DFT results

BLYP gives Co₂NiSi₆ in I4/mmm (+2% uniaxial deformation along [100], cell otherwise fixed) a density of states within about 0.2 eV of the Fermi level of 0.274 states/eV per atom.